Simulation summary

When the reaction [C6H6N]* + HfCpCl3 → Cl* + [C6H6N]Hf(C5H5)Cl2* (HfCpCl3 = trichloro(cyclopentadienyl)hafnium) at a full inhibitor layer of aniline (bound by aniline → C6H6N* + ½ H2; 2.7 per nm²) on bare W(110) (1.48 nm² cell) is calculated with r²SCAN+rVV10 (remark: not checked against measurements; an unconfirmed saddle), the transition-state energy referenced to the reactants at infinite separation is -0.58 eV and the activation barrier relative to the adsorbed state is 0.19 eV. When the reaction Ru(EtCp)* + H2 → RuH* + EtCpH on product state of O-H* + Ru(EtCp)(dmpd) → O-Ru(EtCp)* + Hdmpd on a-Al2O3 at 7.2 OH nm⁻² (in-plane cell area 1.11 nm²) is calculated with HSE06-D3(BJ)//r²SCAN+rVV10 (remark: not checked against measurements; one patch of a glass that a learned potential made; the reference surface relaxed to a lower form; the slab has a lower form), the net reaction energy with reactants and products at infinite separation is 3.47 eV and the E(separated products) − E(separated reactants), with the surface annealed is 3.16 eV. We ran transition-state theory on optB88-vdW//r²SCAN+rVV10 on the reaction Mo(C6H6)2 → Mo(C6H6)* + C6H6 on amorphous TiO2 film surface with an areal OH density of 4.1/nm² (1.46 nm² slab cell, gas phase at 10 Pa) (remark: r2SCAN+rVV10 missed its lab check on sticking probabilities; a lower path may exist; a spin crossing wasn't calculated; a structure isn't fully relaxed; an electron probably moves on adsorption; its electronic state is in doubt; one patch of a glass that a learned potential made; the adsorbed molecule is an ion; the saddle covers only part of the step; the saddle may be that of another motion) and found that its log10(net TOF / s⁻¹) at 150 °C, without competing reactions is -1.1, its log10(net TOF / s⁻¹) at 250 °C, without competing reactions is 1.6, its log10(net TOF / s⁻¹) at 350 °C, without competing reactions is 2.4 and its log10(net TOF / s⁻¹) at 450 °C, without competing reactions is 2.2. We ran transition-state theory on optB88-vdW//r²SCAN+rVV10 on the reaction [C2H3O2]* + Ru(C6H6)(chd) → [C2H3O2]Ru(C6H6)* + chd (Ru(C6H6)(chd) = (benzene)(1,3-cyclohexadiene)ruthenium) at a full inhibitor layer of acetic acid (bound by AcOH → C2H3O2* + ½ H2; 7.6 per nm²) on pristine Ru(0001) (1.57 nm² slab cell, gas phase at 10 Pa) (remark: not checked against measurements; from a constrained structure, not a true saddle; the true top may be higher; with estimated vibrations) and found that its log10(net TOF / s⁻¹) at 150 °C, without competing reactions is -28.7, its log10(net TOF / s⁻¹) at 250 °C, without competing reactions is -23.2 and its log10(net TOF / s⁻¹) at 350 °C, without competing reactions is -19.6. When the reaction [C3H3N2]H* + Hf(NMe2)4 → [C3H3N2]Hf(NMe2)3* + HNMe2 (Hf(NMe2)4 = tetrakis(dimethylamido)hafnium) at a full inhibitor layer of imidazole (bound by imidazole + OH* → C3H3N2* + H2O; 3.3 per nm²), less one molecule per cell, on amorphous HfO2 with 6.7 OH per nm² (1.19 nm² cell) is calculated with rev-vdW-DF2//r²SCAN+rVV10 (remark: not checked against measurements; an unconfirmed saddle; one patch of a glass that a learned potential made; other bonds change too), the transition-state energy referenced to the reactants at infinite separation is -1.07 eV and the activation barrier relative to the adsorbed state is -0.02 eV. We ran r²SCAN+rVV10 on bis(ethylcyclopentadienyl)ruthenium adsorbed on a full inhibitor layer of (dimethylamino)dimethyl(octyl)silane (bound by SiMe2(nOct)(NMe2) → SiC12H28N* + ½ H2; 1.3 per nm²), less one molecule per cell, on pristine Cu(111) (in-plane cell area 1.48 nm²) (remark: not checked against measurements) and found that its adsorption energy for molecular (undissociated) adsorption, negative if favorable is -1.37 eV. When the reaction Mo(cht)(CO)3 → C10H7MoO3* + H* (by C-H scission, on the surface's metal atoms; Mo(cht)(CO)3 = tricarbonyl(cycloheptatriene)molybdenum) at a full inhibitor layer of pyridine (bound by pyridine → C5H4N* + ½ H2; 4.5 per nm²) on clean TiN (100) facet (in-plane cell area 1.78 nm²) is calculated with r²SCAN+rVV10, the q_B(reacting Ti, TS) from Bader charge analysis is 1.95 e, the q_B(reacting C, TS) from Bader charge analysis is -0.40 e and the q_B(reacting H, TS) from Bader charge analysis is 0.19 e. We ran transition-state theory on rev-vdW-DF2//r²SCAN+rVV10 (no better than guessing on published processes) on the initial uptake of triisobutylaluminium with no inhibitor on bare Cu(111) versus amorphous SiO2 with 4.1 OH per nm² (precursor at 10 Pa) (remark: this method missed its lab check on sticking probabilities; first steps on ideal surfaces, not a film's selectivity; one patch of a glass that a learned potential made; the limits are for a further step that takes 1 s or no time; the slab has a lower form; this approach missed its lab check on selectivity; uptake on Cu(111) may be too high) and found that its lower limit of log10 r_uptake(Cu(111)) − log10 r_uptake(SiO2) at 350 °C is -0.9 and its orders of magnitude by which uptake on Cu(111) is faster than on SiO2 at 350 °C, upper limit is 0.4. We ran r²SCAN+rVV10 on the reaction [C4H9O3P]H* + MoO2Cl2 → [C4H9O3P]MoO2Cl* + HCl at a full inhibitor layer of butylphosphonic acid (bound by BuPO3H2 + OH* → PC4H10O3* + H2O; 1.4 per nm²) on amorphous WO3 with 4.1 OH per nm² (a model of tungsten's native oxide) (1.46 nm² cell) (remark: not checked against measurements; one patch of a glass that a learned potential made) and found that its transition-state energy referenced to the reactants at infinite separation is -0.22 eV, its activation barrier relative to the adsorbed state is 0.61 eV, its energy change of reaction from isolated reactants to adsorbed products is -0.52 eV and its net reaction energy with reactants and products at infinite separation is -0.12 eV. When the reaction O-H* + MoO2Cl2 → O-MoO2Cl* + HCl at a full inhibitor layer of (dimethylamino)dimethyl(3,3,3-trifluoropropyl)silane (bound by SiMe2(C2H4CF3)(NMe2) + H* → SiC5H10F3* + C2H7N; 2.1 per nm²) on amorphous SiO2 with 4.1 OH per nm² (1.45 nm² cell, gas at 10 Pa) is calculated with transition-state theory on HSE06-D3(BJ)//r²SCAN+rVV10 (remark: not checked against measurements; an unconfirmed saddle; one patch of a glass that a learned potential made; the slab has a lower form; with estimated vibrations), the log10(net TOF / s⁻¹) at 250 °C, without competing reactions is -4.2, the log10(net TOF / s⁻¹) at 400 °C, without competing reactions is -3.5 and the log10(net TOF / s⁻¹) at 550 °C, without competing reactions is -3.0. When the reaction O-H* + Hf(NMe2)4 → O-Hf(NMe2)3* + HNMe2 (Hf(NMe2)4 = tetrakis(dimethylamido)hafnium) at a full inhibitor layer of ethanol (bound by EtOH + OH* → C2H5O* + H2O; 5.7 per nm²), less one molecule per cell, on wurtzite CoO(0001) with 5.7 bridging OH per nm² (a model of cobalt's native oxide) (1.40 nm² cell, gas at 10 Pa) is calculated with transition-state theory on optB88-vdW//r²SCAN+rVV10 (remark: not checked against measurements; this method nearly closes the oxide's gap; with estimated vibrations), the log10(k/s⁻¹) from the adsorbed state at 250 °C is -6.1. When the reaction [C6H5N]H* + Ta(NtBu)(NMe2)3 → [C6H5N]Ta(NtBu)(NMe2)2* + HNMe2 (Ta(NtBu)(NMe2)3 = (tert-butylimido)tris(dimethylamido)tantalum) at a full inhibitor layer of aniline (bound by aniline → C6H6N* + ½ H2; 2.6 per nm²) on pristine Mo(110) (in-plane cell area 1.54 nm²) is calculated with r²SCAN+rVV10, the smaller reactive H-N separation at the transition state is 1.31 Å, the longer reacting H-N distance at the transition state is 1.34 Å, the smaller reactive Ta-N separation at the transition state is 2.28 Å and the longer reacting Ta-N distance at the transition state is 2.43 Å. We ran transition-state theory on r²SCAN+rVV10 on the reaction HfCp(OMe)3 → C8H13HfO3* + H* (by C-H scission, on the surface's metal atoms; HfCp(OMe)3 = (cyclopentadienyl)trimethoxohafnium) on bare cubic TaN(100), distorted (1.54 nm² cell, gas at 10 Pa) (remark: this method missed its lab check on sticking probabilities; a structure isn't fully relaxed; its electronic state is in doubt; the ideal slab's distortion is peculiar to this cell; with estimated vibrations) and found that its log10 of the rate constant of the reverse reaction in s⁻¹ at 250 °C is -1.1. We ran ωB97M-V//r²SCAN+rVV10 on tricarbonyl(trimethylenemethane)ruthenium adsorbed on hydroxylated rutile SnO2(110), with 4.7 terminal OH and 4.7 bridging OH per nm² (in-plane cell area 1.29 nm²) (remark: not checked against measurements; sensitive to the slab's thickness) and found that its adsorption energy for molecular (undissociated) adsorption, negative if favorable is -0.57 eV. When the initial uptake of tricarbonyl(2,3-dimethylbutadiene)ruthenium with no inhibitor on bare TiC(100) versus methylated amorphous SiO2 (a model of SiOCH), with 2.8 Si-CH3 and 1.4 OH per nm² (precursor pressure at the surface 10 Pa) is calculated with transition-state theory on rev-vdW-DF2//r²SCAN+rVV10 (no better than guessing on published processes) (remark: this method missed its lab check on sticking probabilities; first steps on ideal surfaces, not a film's selectivity; one patch of a glass that a learned potential made; the limits are for a further step that takes 1 s or no time; the slab may have a lower form; this approach missed its lab check on selectivity; uptake on SiOCH may be too low; uptake on TiC(100) may be too high), the lower limit of log10 of the uptake rate on TiC(100) over that on SiOCH at 250 °C is 10.5, the lower limit of log10 of the uptake rate on TiC(100) over that on SiOCH at 350 °C is 6.8, the log10 of the TiC(100)/SiOCH uptake rate ratio, upper limit, at 250 °C is 14.6 and the log10 of the TiC(100)/SiOCH uptake rate ratio, upper limit, at 350 °C is 12.7. When the reaction Ru(PhEt)(Et-chd) → Ru(PhEt)* + Et-chd (with further changes of bonds; Ru(PhEt)(Et-chd) = (1-ethyl-1,4-cyclohexadiene)(ethylbenzene)ruthenium) on 4H-SiC(0001), with one OH on each top Si atom (0.98 nm² cell, gas at 10 Pa) is calculated with transition-state theory on r²SCAN+rVV10 (remark: this method missed its lab check on sticking probabilities; a lower path may exist; crowded by its periodic images; from a constrained structure, not a true saddle; on the hexagonally stacked one of this polytype's two terraces; with estimated vibrations), the Arrhenius parameter E_a for the rate constant from the adsorbed state at 250 °C is 2.70 eV, the base-10 logarithm of the Arrhenius A factor for reaction from the adsorbed precursor state in s⁻¹ at 250 °C is 12.8 and the log10(k/s⁻¹) from the adsorbed state at 250 °C is -13.2. We ran HSE06-D3(BJ)//r²SCAN+rVV10 on MoO2Cl2 adsorbed on a full inhibitor layer of (dimethylamino)trimethylsilane (bound by SiMe3(NMe2) + H* → SiC3H9* + C2H7N; 2.8 per nm²), less one molecule per cell, on hydroxylated (0001) surface of wurtzite ZnO with 5.6 bridging OH groups per nm² (in-plane cell area 1.44 nm²) (remark: not checked against measurements; includes a rearrangement of the surface; the polar slab has an unscreened field) and found that its adsorption energy for molecular (undissociated) adsorption, negative if favorable is -2.56 eV. We ran optB88-vdW//r²SCAN+rVV10 on the reaction N-[C6H12BO2]* + HfCl4 → N-HfCl3* + [C6H12BO2]Cl at a full inhibitor layer of pinacolborane (bound by HBpin + H* → BC6H12O2* + H2; 1.7 per nm²) on a-Si3N4 slab terminated by NH2 (4.3 nm⁻²) and NH (4.3 nm⁻²) (in-plane cell area 1.16 nm²) (remark: not checked against measurements; its edge-sharing tetrahedra may be unusually reactive; one patch of a glass that a learned potential made; the slab has a lower form) and found that its energy change of reaction from isolated reactants to adsorbed products is -1.21 eV and its net reaction energy with reactants and products at infinite separation is 0.03 eV. We ran transition-state theory on HSE06-D3(BJ)//r²SCAN+rVV10 on the reaction Si-H* + HfCp(NMe2)3 → Si-Hf(NMe2)3* + CpH (HfCp(NMe2)3 = (cyclopentadienyl)tris(dimethylamido)hafnium) on H–Si(110) (every top-layer Si singly H-terminated) (1.25 nm² slab cell, gas phase at 10 Pa) (remark: r2SCAN+rVV10 missed its lab check on sticking probabilities; with estimated vibrations) and found that its log10(k/s⁻¹) from the adsorbed state at 250 °C is -9.6.